Compound  System  Method  Remark  Bulk modulus (Voigt–Reuss–Hill average) [GPa]  Shear modulus (Voigt–Reuss–Hill average) [GPa]
polar orthorhombic HfO<sub>2</sub> (space group Pca2_1) with 6.25% of the cations replaced by Si and 6.25% by Sn  fully relaxed, single Hf<sub>28</sub>Si<sub>2</sub>Sn<sub>2</sub>O<sub>64</sub> SQS  r²SCAN+rVV10  not checked against measurements; the polar phase is strongly distorted; uncertain, as one strain is very soft  161  69
polar orthorhombic (Pca21) Hf0.5Zr0.5O2 with Pr on 18.8% of the cation sites and compensating vacancies on 4.69% of the O sites  stress-free, one quasi-random Hf13Zr13Pr6O61 cell  DFT-r2SCAN  not checked against measurements; the polar phase is strongly distorted  188  84
polar orthorhombic (Pca21) Hf0.5Zr0.5O2 with Ga on 3.12% of the cation sites and F on 1.56% of the anion sites  stress-free, one quasi-random Zr16Hf15GaO63F cell  DFT-HSE06  not checked against measurements  205  108